PBEsol predicts that ordered Si0.5Ge0.5 [R3m, No. 160] (+0.5% biaxial strain in the (11-20) plane) has a theoretical smallest valence-to-conduction band gap at the same k-point of 0.596 eV.
PBEsol gives W2TeMoO12 [Pmmm, No. 47] a theoretical smallest valence-to-conduction band gap at the same k-point of 0.306 eV.